DFT results

N(ads) on Rh(111) with an existing CH₃C coverage of 5.0 nm⁻², lateral cell area: 1.01 nm²; RPBE//rev-vdW-DF2 (remark: the same calculation in rev-vdW-DF2 missed its lab check on clean surfaces); E_form using NH₃ gas and H₂ gas as references: 1.02 eV; shift in adsorption energy vs. the clean surface (positive if weaker): 0.26 eV
an interstitial O2 molecule in amorphous In-Ga-Zn oxide (In:Ga:Zn = 4:1:1), at a site beside a void where it rests at charge 0 as a triplet O2 molecule, with O bonded to no metal, and O bonded to no metal, Fermi level at the conduction band minimum, against O2 gas; DD-PBE0 (remark: a learned potential made the glass; not checked against measurements, and a related check on crystals missed; without dispersion; one site in one model); energy of formation for charge state 0: 1.25 eV; energy of formation for charge state -1: 0.15 eV; energy of formation for charge state -2: -0.96 eV
Cl on O's site in amorphous In-Ga-Zn oxide (In:Ga:Zn = 1:1:4), at an O site originally bonded to Zn at 1.91 Å, Zn at 1.92 Å, In at 2.08 Å, Fermi level at the conduction band minimum, against ½Cl2 and ½O2; r2SCAN (remark: a learned potential made the glass; not checked against measurements; one site in one model; includes a lasting rearrangement of the glass); energy of formation for charge state -1: 2.13 eV
Cl at an interstitial site in amorphous In-Ga-Zn oxide (In:Ga:Zn = 3:1:1 at. ratio), site-averaged, EF at the CBM, relative to ½Cl₂; r2SCAN (remark: a learned potential made the glass; not checked against measurements); energy of formation for charge state -1: -0.59 eV
Cu(cyclo[CCHCHCHCH]) adsorbed on Al-terminated θ-CuAl2(001); rev-vdW-DF2 (remark: this method missed its lab check); formation energy E_f with respect to solid copper and gaseous CH₄ and H₂: 5.51 eV
CH₃C(CH)CHC(C)CH₂ on the (101̄5) surface of ruthenium; RPBE//rev-vdW-DF2 (remark: the same calculation in rev-vdW-DF2 missed its lab check); E_form using CH₄ gas and H₂ gas as references: 7.19 eV
CH₃C(CH₂)N(ads) on Al₃Ta(110) with Al termination; RPBE//rev-vdW-DF2 (remark: the same calculation in rev-vdW-DF2 missed its lab check); ΔEf (vs. CH₄(g), NH₃(g), H₂(g)): 3.51 eV
Ni(CO)₂ on Ni-terminated δ-Ni₂Si(100), axes b < a < c; rev-vdW-DF2 (remark: this method missed its lab check); formation energy ΔEf with respect to solid nickel and gaseous CH₄, H₂O and H₂: 2.19 eV